[DFT-PBEsol] MoFeNi14 [No. 123], neutral iron on the nickel site (FeNi) (site 4 of 5), pure-element reservoirs, 32-atom supercell: E_form = 0.1 eV
[PET-MAD-S 1.6 (machine-learned potential)] Pt8Cu [No. 139], neutral platinum vacancy (VPt) (next to 2 Cu and 10 Pt), supercell of 27 atoms, under platinum-rich conditions: E_form = 0.8 eV
[DFT-PBEsol] NiSe2V2O10 [P-1], neutral V vacancy, 30-atom cell, from the pure elements: E_form = 11.6 eV
[PET-OMAD-S (machine-learned potential)] Hf2ZrC3 [No. 164], neutral zirconium vacancy (VZr), pure-element reservoirs, 36-atom supercell: E_form = 9.4 eV